| Formula | Case | Theory | Remark | Result |
|---|---|---|---|---|
| C absorbed interstitially just under the (110) surface of Nb | 1.6 C atoms/nm², lowest-energy site within 2.15 Å below the surface | RPBE on rescaled rev-vdW-DF2 geometries | the same calculation in rev-vdW-DF2 missed its lab check on pure metals | E_abs (C reference: CH4(g) − 2 H2(g), exothermic if < 0) 0.61 eV; energy relative to adsorbed C 0.01 eV |
| O absorbed interstitially just under the (110) surface of Cu | 1.8 O atoms/nm², lowest-energy site within 2.15 Å below the surface | BEEF-vdW on rescaled rev-vdW-DF2 geometries | the same calculation in rev-vdW-DF2 missed its lab check on pure metals | absorption energy (μ_O = E(H2O) − E(H2), gas-phase references, exothermic negative) 2.18 eV; energy relative to adsorbed O 1.41 eV |
| H absorbed interstitially just under the (100) surface of Ir | H: 1.7 at./nm², strongest-binding site 2.15–4.3 Å deep | r2SCAN+rVV10 on rescaled rev-vdW-DF2 geometries | the same calculation in rev-vdW-DF2 missed its lab check on pure metals; the real surface reconstructs, unlike this one | reaction energy ΔE for 1/2 H2(g) → absorbed H (ΔE < 0 exothermic) 0.93 eV |
| subsurface interstitial N under the Ta(110) surface | 1.6 N atoms/nm², most stable site up to 2.15 Å deep | RPBE on rescaled rev-vdW-DF2 geometries | the same calculation in rev-vdW-DF2 missed its lab check on pure metals | E_abs(N) vs. NH3(g) − 3/2 H2(g) (exothermic if < 0) -0.97 eV; energy relative to adsorbed N 0.75 eV |